First-principles data

1. reaction MoCp(CO)2(NO)* + O* → MoCp(CO)(NO)* + CO2* on Mo(111): harmonic transition-state theory on rev-vdW-DF2 (remark: this method missed its lab check on barriers; an adsorbate's ring lies on the surface, and has nearly left its metal; a much lower path may exist; the path's real top is probably higher; only an estimate, as no saddle converged) log10 of the forward rate constant in s⁻¹ at 200 °C, per site at unit coverages -15.5, log10 of the forward rate constant in s⁻¹ at 300 °C, per site at unit coverages -10.6, log10 of the forward rate constant in s⁻¹ at 400 °C, per site at unit coverages -7.2
2. gas-phase Ir(hfac)(CO)<sub>2</sub> + NH<sub>3</sub> oxidative addition yielding IrH(hfac)(NH<sub>2</sub>)(CO)<sub>2</sub>, hfac: hexafluoroacetylacetonate: PBE0-D3(BJ)//ωB97X-D3(BJ) (remark: the same calculation in ωB97M-V missed its lab check on transition metals' reaction enthalpies) molar reaction enthalpy Δ<sub>r</sub>H at T = 298 K 49.0 kJ mol⁻¹
3. ferroelectric o-phase (Pca21) Hf<sub>0.5</sub>Zr<sub>0.5</sub>O<sub>2</sub> (001) layer between two grounded Mo (110) contacts, 8 cation planes thick, ordered alloy, bcc Mo strained to fit the film, abrupt single-domain model, polarization counted from cubic fluorite, with Hf in place of all the outermost cations at its top interface, at the top electrode: RPBE on r2SCAN+rVV10 geometries (remark: the same calculation in r2SCAN+rVV10 missed its lab check; includes any change in the interface's bonding) n-type Schottky barrier for P away from the electrode relative to P toward it 0.00 eV
4. adsorbed WF<sub>6</sub> on 4H-SiC(000-1):H with every surface C site bearing one H, molecular adsorption, coverage 1.02 nm⁻²: HSE06-D3//r2SCAN+rVV10 (remark: not checked against measurements; the program warned about an electronic state; the gap nearly closes, so it's sensitive to the cell and method) binding energy to the surface (negative if bound) -0.37 eV
5. intermediate complex in the ligand exchange W(CH<sub>3</sub>)<sub>3</sub>Br<sub>2</sub> + Al(CH<sub>3</sub>)<sub>3</sub> → W(CH<sub>3</sub>)<sub>4</sub>Br + Al(CH<sub>3</sub>)<sub>2</sub>Br in the gas phase, doublet, old and new bonds simultaneously present: ωB97X-V W–Br separation for the bond that undergoes scission in the reaction 2.85 Å, Mayer bond order for the tungsten–bromine bond that undergoes cleavage in the reaction 0.43, Al–C separation for the bond that undergoes scission in the reaction 2.19 Å, Mayer bond order for the aluminum–carbon bond that undergoes cleavage in the reaction 0.48, r(W–C) for the bond made in the reaction 2.27 Å, Mayer bond index of the W-C bond that the reaction creates 0.73
6. zincite (zinc oxide), Mo<sub>Zn</sub>, net magnetization 0 μB (q = +4), 1 μB (q = +3): r2SCAN (remark: an unsure charge correction; one charge would lose its carrier to a band; such values missed their lab check) emission FWHM at 0 K for electron capture in charge state +4 0.39 eV
7. aluminum (Al) in Fm-3m, Si_Al-H_i pair, supercell of 108 sites, pair distance 3.26 Å, 2 shared host neighbours, H with 4 neighbouring Al: PBEsol on rescaled r2SCAN geometries (remark: not checked against measurements) binding energy of the complex (positive if association is favoured) -0.011 eV
8. isolated-molecule (gas-phase) reaction V(N(CH<sub>3</sub>)<sub>2</sub>)4 + N<sub>2</sub>H<sub>4</sub> → V(N(CH<sub>3</sub>)<sub>2</sub>)3(NH<sub>2</sub>NH) + HN(CH<sub>3</sub>)<sub>2</sub>: transition-state theory with Eckart tunneling on ωB97M-V//ωB97X-D3(BJ) (remark: this method missed its lab check on rates; part of the path wasn't followed, so the barrier may be higher) high-pressure-limit log₁₀(reaction efficiency per collision) at 100 °C -14.1, high-pressure-limit log₁₀(reaction efficiency per collision) at 200 °C -12.3, high-pressure-limit log₁₀(reaction efficiency per collision) at 300 °C -11.1, high-pressure-limit log₁₀(reaction efficiency per collision) at 400 °C -10.2